Calculated properties

| Formula | Symmetry | Case | Theory | Result |
|---|---|---|---|---|
| IrRh2Pt | I-4m2 | - | WC | DOS near EF (about ±0.2 eV) 1.324 states/eV per atom; average vF 4.148 10⁵ m/s |
| alpha-Sn | Fd-3m | - | mBEEF | DOS near EF (about ±0.2 eV) 0.045 states/eV per atom |
| Ca4PdZn | P4/mmm | - | r2SCAN | DOS near EF (about ±0.2 eV) 0.669 states/eV per atom; ħω_p (directional average) 3.884 eV; intraband plasma energy for polarisation parallel to the basal plane 3.589 eV; c-axis Drude plasma frequency 4.414 eV; (ρλ)_avg over directions 19.96 10⁻¹⁶ Ω m²; product of resistivity and electron mean free path in the ab plane 21.94 10⁻¹⁶ Ω m² |
| Ga2Al2N3As | P3m1 | at 5 GPa | MN15-L | DOS near EF (about ±0.2 eV) 0.131 states/eV per atom |
| CuPtF6 | R-3 | - | LDA+SOC | DOS near EF (about ±0.2 eV) 0.683 states/eV per atom; maximum local spin moment 0.618 μB; highest atom-resolved orbital moment mL in absolute value 0.068 μB |
| Cu3Al5 | P-6m2 | - | optB86b-vdW | DOS near EF (about ±0.2 eV) 0.279 states/eV per atom |
| B1 InP | - | - | HISS | DOS near EF (about ±0.2 eV) 0.406 states/eV per atom; average vF 7.634 10⁵ m/s |
| TiSn2Se6 | C2/m | - | rVV10 | DOS near EF (about ±0.2 eV) 0.366 states/eV per atom |